Crystal; Symmetry; System; Theory; Result
cubic ordered Mg0.75Hg0.25S; P-43m, No. 215; -; MACE-MPA-0 (machine-learned potential); formation energy from the elements -1.1 eV per atom
Mn2CoZn; P4mm; -; TPSS; "N(E) within ~0.2 eV of E_F 1.162 states/eV per atom; Fermi velocity averaged over the Fermi surface 1.630 10⁵ m/s; spin polarization P close to the Fermi level -2.83 %; maximum local spin moment 3.341 μB"
tetragonal Au3Pt; P4/mmm, No. 123; -; HSE06 hybrid DFT; N(E) within ~0.4 eV of E_F 0.310 states/eV per atom
orthorhombic GeSi5; Imm2, No. 44; +3% [001] uniaxial strain; r2SCAN meta-GGA; V/N 21 Å³/atom
tetragonal CdLiAgSiS4; I-4, No. 82; -; AK13; "average high-frequency dielectric constant 4.407; n_avg (long-wavelength limit, mean over directions) 2.099; Δn (n_e − n_o) -0.058"
orthorhombic Al2Zn4Ba2SiGe; Amm2, No. 38; -; HSE06 hybrid DFT; V/N 22 Å³/atom
orthorhombic Ga3InSbAs3; Amm2, No. 38; P = 2 GPa; HSE06 hybrid DFT; theoretical minimum direct band gap 0.851 eV
cubic AlCaF6; Fm-3m, No. 225; -; DFT-LDA; V/N 16 Å³/atom